First-principles data

formula, space group, theory, result
orthorhombic Ga3ZnAg4, "Immm, No. 71", DFT-r2SCAN, electric field gradient Vzz at Zn 5.06 ×10²¹ V/m²; asymmetry parameter η of the Zn EFG tensor 0.18; Zn quadrupolar coupling magnitude 14.9 MHz; frequency of the uppermost Zn NQR line 4.45 MHz
rhombohedral GaPb2NaI6, "R3, No. 146", r2SCAN+rVV10, electric field gradient Vzz at Na 0.026 ×10²¹ V/m²; asymmetry parameter η of the Na EFG tensor 0.00; Na quadrupolar coupling magnitude 0.065 MHz; frequency of the uppermost Na NQR line 0.032 MHz; electric field gradient Vzz at Ga 0.059 ×10²¹ V/m²; asymmetry parameter η of the Ga EFG tensor 0.00
tetragonal TcRb2Cl5F, "I4mm, No. 107", r2SCAN+rVV10, electric field gradient Vzz at Rb 1.43 ×10²¹ V/m²; asymmetry parameter η of the Rb EFG tensor 0.03; Rb quadrupolar coupling magnitude 4.62 MHz; frequency of the uppermost Rb NQR line 2.31 MHz; electric field gradient Vzz at Tc -4.60 ×10²¹ V/m²; asymmetry parameter η of the Tc EFG tensor 0.00
MgTi2Ir2, P4/mbm, DFT-r2SCAN, electric field gradient Vzz at Mg 3.09 ×10²¹ V/m²; asymmetry parameter η of the Mg EFG tensor 0.00; Mg quadrupolar coupling magnitude 14.9 MHz; frequency of the uppermost Mg NQR line 4.46 MHz; electric field gradient Vzz at Ti 4.37 ×10²¹ V/m²; asymmetry parameter η of the Ti EFG tensor 0.38
orthorhombic Zn2O3H3Cl, "Pnma, No. 62", DFT-r2SCAN, electric field gradient Vzz at Cl 2.23 ×10²¹ V/m²; asymmetry parameter η of the Cl EFG tensor 0.43; Cl quadrupolar coupling magnitude 4.41 MHz; frequency of the uppermost Cl NQR line 2.27 MHz
monoclinic HoHP4O12, "P21/c, No. 14", DFT-r2SCAN, electric field gradient Vzz at H 2.64 ×10²¹ V/m²; asymmetry parameter η of the H EFG tensor 0.15; H quadrupolar coupling magnitude 0.182 MHz; frequency of the uppermost H NQR line 0.144 MHz
ZrNiSn, P63mc, DFT-r2SCAN, electric field gradient Vzz at Zr -2.17 ×10²¹ V/m²; asymmetry parameter η of the Zr EFG tensor 0.00; Zr quadrupolar coupling magnitude 9.24 MHz; frequency of the uppermost Zr NQR line 2.77 MHz; electric field gradient Vzz at Ni -0.80 ×10²¹ V/m²; asymmetry parameter η of the Ni EFG tensor 0.00
orthorhombic Ni4Zr3Ge2Si2, "Immm, No. 71", DFT-r2SCAN, electric field gradient Vzz at Ni 1.56 ×10²¹ V/m²; asymmetry parameter η of the Ni EFG tensor 0.36; Ni quadrupolar coupling magnitude 6.12 MHz; frequency of the uppermost Ni NQR line 3.13 MHz; electric field gradient Vzz at Ge 7.59 ×10²¹ V/m²; asymmetry parameter η of the Ge EFG tensor 0.14
tetragonal GaPdHf2, "P4/mmm, No. 123", DFT-r2SCAN, electric field gradient Vzz at Hf 2.24 ×10²¹ V/m²; asymmetry parameter η of the Hf EFG tensor 0.00; Hf quadrupolar coupling magnitude 183 MHz; frequency of the uppermost Hf NQR line 39.1 MHz; electric field gradient Vzz at Pd -1.39 ×10²¹ V/m²; asymmetry parameter η of the Pd EFG tensor 0.00
tetragonal CrCu2YSr2O8, "P4/mmm, No. 123", r2SCAN+U, electric field gradient Vzz at Cu -10.3 ×10²¹ V/m²; asymmetry parameter η of the Cu EFG tensor 0.00; Cu quadrupolar coupling magnitude 54.8 MHz; frequency of the uppermost Cu NQR line 27.4 MHz; electric field gradient Vzz at Cr -3.75 ×10²¹ V/m²; asymmetry parameter η of the Cr EFG tensor 0.00
Zr4C3N, Pm-3m, DFT-r2SCAN, electric field gradient Vzz at C -0.23 ×10²¹ V/m²; asymmetry parameter η of the C EFG tensor 0.00; electric field gradient Vzz at N 0.00 ×10²¹ V/m²
cubic Au4LaCa3, "Im-3m, No. 229", DFT-r2SCAN, electric field gradient Vzz at Ca 0.43 ×10²¹ V/m²; asymmetry parameter η of the Ca EFG tensor 0.00; Ca quadrupolar coupling magnitude 0.428 MHz; frequency of the uppermost Ca NQR line 0.092 MHz; electric field gradient Vzz at La 0.00 ×10²¹ V/m²